crystal	symmetry	system	functional	result
ZrVMo	P3m1	-	DFT (LDA)	density of states within about 0.2 eV of the Fermi level 1.151 states/eV per atom; mean Fermi velocity 3.209 10⁵ m/s
Y2In	P6_3/mmc	+2.4% uniaxial strain along [1-100]	r2SCAN+SOC	density of states within about 0.2 eV of the Fermi level 1.246 states/eV per atom; energy relative to the unstrained cell 2.086 meV/atom; uniaxial stress, positive in tension 0.948 GPa
MnSeF	P3m1	+2.25% shear strain between [11-20] and [1-100]	hybrid DFT (HSE06)	density of states within about 0.2 eV of the Fermi level 0.204 states/eV per atom; spin polarisation near the Fermi level 99.66 %; largest spin moment on one atom 4.158 μB
SrCd3O4	Pm-3m	-	AM05	density of states within about 0.2 eV of the Fermi level 0.167 states/eV per atom
ZnZrTa	Cmme	on the lattice of MgZrTa	DFT (PBEsol)	density of states within about 0.2 eV of the Fermi level 1.091 states/eV per atom; Drude plasma energy (mean over directions) 4.554 eV; resistivity times mean free path, ρλ (mean over directions) 10.51 10⁻¹⁶ Ω m²
Ca3La2	R-3m	-	hybrid DFT (HSE06)	density of states within about 0.2 eV of the Fermi level 0.932 states/eV per atom
V2Os3	I4/mmm	-	hybrid DFT (HSE06)	density of states within about 0.2 eV of the Fermi level 0.468 states/eV per atom
Ta3Ir	Pm-3n	-	TPSS	density of states within about 0.2 eV of the Fermi level 0.408 states/eV per atom